the alpha-alumina(101̄1) surface (top layer O, then Al, O and Al) was studied in r²SCAN, where its height of occupied surface states above the valence-band maximum (VBM) equals 1.17 eV, its depth of empty surface states below the conduction band minimum equals 1.29 eV and its isotropic part of the surface stress tensor (positive for tension) equals 0.0 N/m.
Within r²SCAN, the cubic PtAlSi(100) surface (F4̄3m, cubic) (top layer AlSi, then Pt and, on the other side, top layer Pt, then AlSi) is found to have a mean E_surf of 1.98 J m⁻² and a mean surface stress (fxx + fyy)/2 (tension positive) of 0.9 N/m.